First-principles data

Calculations on the Cl_O-Fe_Ga associate in monoclinic gallium oxide (charge +1, spin 5/2, on the O site with 3 Ga at a mean 1.91 Å and the Ga site with 6 O at a mean 2.00 Å, about C1 symmetry, nucleus: O with 3 Ga at 1.87 to 2.13 Å and 1 Fe at 1.94 Å, 1.94 Å from the atom with the most spin) with HSE yield a p contribution to the site's PAW-sphere spin magnetisation of 0.107 electrons.

Calculations on the Cl_O-N_O associate in monoclinic zirconia (charge +1, spin 1/2, on the O site with 3 Zr at a mean 2.09 Å and the O site with 3 Zr at a mean 2.09 Å, about C1 symmetry, nucleus: O with 3 Zr at 2.10 to 2.13 Å, 2.72 Å from the atom with the most spin) with HSE (remark: this charge is never the stable one) yield a p contribution to the site's PAW-sphere spin magnetisation of 0.031 electrons.

With HSE, we obtain for the N_O-v_Mg associate in B1 magnesium oxide (charge +1, spin 1, about Cs symmetry, nucleus: O with 5 Mg at 2.00 to 2.07 Å, 2.97 Å from the atom with the most spin) a p contribution to the site's PAW-sphere spin magnetisation of 0.011 electrons.

Calculations on Li on Al's site next to Sc on Al's site in wurtzite AlN (space group P63mc) (charge -1, spin 1/2, about Cs symmetry, nucleus: Li with 4 N at 1.95 to 2.29 Å, part of the defect, 2.29 Å from the atom with the most spin) with HSE yield a p contribution to the site's PAW-sphere spin magnetisation of 0.001 electrons.

With HSE, we obtain for the Zn_Ge defect in argutite (germanium dioxide) (charge +1, spin 3/2, about C2h symmetry, nucleus: O with 2 Ge at 1.93 to 1.95 Å and 1 Zn at 2.06 Å, with the most spin, mean of 2 alike) a p contribution to the site's PAW-sphere spin magnetisation of 0.669 electrons.

Calculations on the Mg_Hf-Y_Hf associate in HZO (HfZrO4) (space group No. 7) (polar orthorhombic phase, Hf and Zr in alternate (001) planes, charge 0, spin 1/2, about C1 symmetry, nucleus: O with 2 Zr at 2.03 to 2.06 Å and 1 Y at 2.25 Å, 2.66 Å from the atom with the most spin) with HSE (remark: a lower, rearranged state exists) yield a p contribution to the site's PAW-sphere spin magnetisation of 0.023 electrons.

With HSE, we obtain for the Si_B-Si_B associate in c-boron nitride (charge +1, spin 1/2, about C2v symmetry, nucleus: N with 4 B at 1.53 to 1.57 Å, 3.92 Å from the atom with the most spin, mean of 2 alike) a p contribution to the site's PAW-sphere spin magnetisation of 0.003 electrons.

Calculations on the S_O-S_O associate in low quartz (silica) (charge +1, spin 1/2, about C2 symmetry, nucleus: O with 2 Si at 1.60 to 1.62 Å, 2.89 Å from the atom with the most spin, mean of 2 alike) with HSE yield a p contribution to the site's PAW-sphere spin magnetisation of 0.016 electrons.

With HSE, we obtain for Cr on Ti's site in anatase TiO2 (space group I41/amd) (charge -1, spin 3/2, about D2d symmetry, nucleus: O with 2 Ti at 1.90 to 1.91 Å and 1 Cr at 1.98 Å, 1.98 Å from the atom with the most spin, mean of 2 alike) a p contribution to the site's PAW-sphere spin magnetisation of -0.001 electrons.

Calculations on Hf on Al's site next to N on O's site in alpha-Al2O3 (space group R-3c) (charge +1, spin 1/2, about C1 symmetry, nucleus: O with 3 Al at 1.85 to 2.02 Å and 1 Hf at 1.97 Å, 4.06 Å from the atom with the most spin) with HSE yield a p contribution to the site's PAW-sphere spin magnetisation of 0.014 electrons.

With HSE, we obtain for the Mg_Hf defect in polar orthorhombic hafnium oxide (space group No. 29) (charge -1, spin 1/2, about C1 symmetry, nucleus: O with 1 Mg at 2.11 Å and 2 Hf at 2.24 to 2.26 Å, with the most spin) (remark: this charge is never the stable one; the electron may be partly the host's own) a p contribution to the site's PAW-sphere spin magnetisation of 0.680 electrons.

Calculations on the Li_Ga-Si_Ga associate in α-gallium nitride (charge +1, spin 1, about C1 symmetry, nucleus: N with 3 Ga at 1.94 to 1.95 Å and 1 Li at 2.31 Å, with the most spin, mean of 2 alike) with HSE yield a p contribution to the site's PAW-sphere spin magnetisation of 0.504 electrons.

Calculations on the Rh_Zn defect in B4 zinc oxide (charge 0, spin 3/2, about C3v symmetry, nucleus: O with 3 Zn at 1.96 Å and 1 Rh at 2.14 Å, 2.14 Å from the atom with the most spin) with HSE yield a p contribution to the site's PAW-sphere spin magnetisation of 0.097 electrons.

Calculations on the v_Y-H_i associate in cubic yttrium oxide (space group No. 206) (charge -1, spin 1/2, on the Y site with 6 O at a mean 2.28 Å, about C1 symmetry, nucleus: O with 3 Y at 2.29 to 2.39 Å, with the most spin) with HSE (remark: this charge is never the stable one) yield a p contribution to the site's PAW-sphere spin magnetisation of 0.690 electrons.

With HSE, we obtain for the N_O-Zr_La associate in hexagonal lanthanum oxide (charge +3, spin 1/2, on the O site with 4 La at a mean 2.39 Å, about C1 symmetry, nucleus: N with 1 O at 1.36 Å, 1 Zr at 2.25 Å and 3 La at 2.57 to 3.26 Å, part of the defect and with the most spin) a p contribution to the site's PAW-sphere spin magnetisation of 0.438 electrons.

Calculations on the Au_Ga defect in IGZO (InGaZnO4) (space group No. 10) (Ga and Zn ordered in rows, charge -1, spin 1/2, about Cs symmetry, nucleus: O with 2 Zn at 1.90 Å, 1 Ga at 1.94 Å and 1 Au at 2.35 Å, 2.35 Å from the atom with the most spin) with HSE yield a p contribution to the site's PAW-sphere spin magnetisation of 0.051 electrons.

Calculations on the Mn_Si defect in sinoite (disilicon dinitride oxide) (charge 0, spin 3/2, about C1 symmetry, nucleus: N with 2 Si at 1.73 Å and 1 Mn at 1.81 Å, 1.81 Å from the atom with the most spin) with HSE yield a p contribution to the site's PAW-sphere spin magnetisation of -0.048 electrons.